DFT results

According to RPBE, a near-interface Ga dangling bond with three N back-bonds at SiO2 on both polar faces of Al0.25Ga0.75N (0.6 Å into the Al0.25Ga0.75N from interface 1, the metal face, (0001), of Al0.25Ga0.75N against SiO2, total charge 0, reaction: among the atoms of Ga-H + HF, a step that breaks Ga-H and O-H and forms Al-F, Ga-O, Ga-O and H-H) (remark: one path at one site in one model; may include a change elsewhere in the stack; not checked against measurements) has an energy of the initial state relative to the neutral passivated site alone and HF in the gas of -0.42 eV and an energy of the final state relative to the neutral passivated site alone and HF in the gas of -0.08 eV.